Calculated properties

Within r²SCAN, molybdenum incorporated on the tantalum sublattice in rhombohedral TaLa$_2$KO$_6$ (R3, no. 146) (on 1 of 4 sublattice sites) is found to have a substitution energy E$_{sub}$ of 4.1 eV.
tetragonal PdCoV$_2$ (110) (P4/mmm, no. 123) (7.4 Å thick) was studied in HSE12s, where its electron work function equals 4.2 eV.
A neutral missing iridium atom in rhombohedral Al$_4$NiIrRu$_2$ (R$\bar{3}$m, no. 166) (32-atom cell, chemical potentials of the pure elements) was studied in r2SCAN+rVV10 (remark: doubtful: it includes the strain energy of another functional's geometry), where its formation energy equals 3.0 eV.
Within r2SCAN+D3(BJ), Mg2Al2S2Se3 (P-3m1) is found to have a volume of 22 Å³ per atom.